Computed values

Calculations on a CdS (10-10) [P63mc]/Te (10-10) [P3121] stack with r²SCAN+rVV10 with HSE06 band edges yield a band offset VBM(film) − VBM(substrate) of -1.32 eV and a band offset CBM(film) − CBM(substrate) of 0.458 eV. Experimentally, Te on CdS has a Schottky barrier for electrons of 1.1 eV.

With r²SCAN+rVV10, we obtain for GaF3 (01-12) [R-3c] on a ScTaO4 (010) [P2/c] substrate a work of separation (WoS) of 1.26 J m⁻², a minimum interfacial distance of 1.94 Å and an interface dipole of 2.66 eV.

Calculations on PbF2 (111) [Fm-3m] on a ZrSe3 (001) [P21/m] substrate with r²SCAN+rVV10 yield a work of separation (WoS) of 0.310 J m⁻², a minimum interfacial distance of 3.27 Å and an interface dipole of 0.138 eV.

With r²SCAN+rVV10 with HSE06 band edges, we obtain for P63/mmc Sc2O2S(0001) on Pmmn CrSBr(001) a band offset VBM(film) − VBM(substrate) of 0.979 eV and a band offset CBM(film) − CBM(substrate) of 2.49 eV.